compound & system & method & remark & result \\
\hline
a-SiO$_{2}$ with an OH site density of 4.1 sites/nm² & MoO2Br2 adsorbed on a full inhibitor layer of acetic acid (bound by AcOH + OH* → C2H3O2* + H2O; 3.4 per nm²), less one molecule per cell,, 1.45 nm² supercell, gas pressure 10 Pa & transition-state theory on r2SCAN+rVV10 & not checked against measurements; one patch of a glass that a learned potential made; the slab has a lower form; with estimated vibrations & log10 of the equilibrium fractional coverage by the intact molecule at 400 °C, ignoring reactions -7.4 \\
a-HfO$_{2}$ with an OH site density of 6.7 sites/nm² & tricarbonyl(trimethylenemethane)ruthenium adsorbed, 1.19 nm² supercell, gas pressure 10 Pa & transition-state theory on optB88-vdW//r2SCAN+rVV10 & not checked against measurements; one patch of a glass that a learned potential made & log10 of the equilibrium fractional coverage by the intact molecule at 250 °C, ignoring reactions -4.8 \\